First-principles data

Within r2SCAN meta-GGA, B on Si's site next to Bi on Si's site in diamond cubic Si [Fd-3m] (charge 0) (remark: such values missed their lab check; one k-point can split like atoms by about 0.3 eV; the frozen core may make Si's shifts 10 to 20% too large) is found to have an initial-state Si 2p core-level shift (CLS) in binding energy vs. pristine bulk, mean over 3 atoms 2.6 Å from the defect centre of -0.05 eV, an initial-state Si 2p core-level shift (CLS) in binding energy vs. pristine bulk, mean over 3 atoms 3.3 Å from the defect centre of 0.24 eV, an initial-state Si 2p core-level shift (CLS) in binding energy vs. pristine bulk, mean over 5 atoms 3.9 Å from the defect centre of -0.01 eV, an initial-state Si 2p core-level shift (CLS) in binding energy vs. pristine bulk, mean over 3 atoms 4.6 Å from the defect centre of -0.11 eV and an initial-state Si 2p core-level shift (CLS) in binding energy vs. pristine bulk, mean over 2 atoms 5.1 Å from the defect centre of 0.09 eV.